Computed values

SnSe2 (space group R-3m, No. 166) was studied in r2SCAN+D3(BJ) (remark: doubtful), where its extinction coefficient at 589 nm equals 0.244.

V4NiPd (space group Cmmm) was studied in SevenNet-l3i5 (machine-learned potential), where its energy of formation equals -0.1 eV per atom.

Within MACE-MPA-0 (machine-learned potential), Sc3Bi2Se (space group Immm, No. 71) (remark: without LO-TO splitting) is found to have a top optical phonon of 200 cm⁻¹.

RbCdIrBr4Cl2 (space group C2, No. 5) (+3.6% equibiaxial strain in (100), other strain components zero) was studied in r2SCAN, where its energy relative to the unstrained cell equals 8.937 meV/atom and its mean in-plane stress, positive in tension equals 1.095 GPa.

Nb2O2IBr3 (space group P1) was studied in r2SCAN+D3(BJ)-ATM, where its volume equals 24 Å³ per atom.

Within PET-MAD-S 1.6 (machine-learned potential), CdZn3S4 (space group Amm2) (-0.8% biaxial strain in the (001) plane) is found to have an energy relative to the unstrained cell of 0.644 meV/atom and a mean in-plane stress, positive in tension of -0.619 GPa.

Within EV93, CuMgZnAlTe4 (space group I-4) is found to have a mean electron mass of 0.17 electron masses.

Within HSE06, PtSbTe (space group Pmn2_1, No. 31) is found to have a bulk modulus of 105 GPa.

Ta2W2Se6TeS (space group Cm) was studied in rVV10, where its volume equals 22 Å³ per atom.

NbV2RuN4 (space group P3m1, No. 156) was studied in r2SCAN, where its volume equals 9 Å³ per atom.

RhCu (space group P4/mmm) was studied in HSE06, where its density of states within about 0.2 eV of the Fermi level equals 0.593 states/eV per atom, its spin polarisation near the Fermi level equals -55.19 % and its largest spin moment on one atom equals 1.163 μB.

Within SOGGA11, MgMnC2O6 (space group R-3, No. 148) is found to have a net moment of 0.5 μB per atom.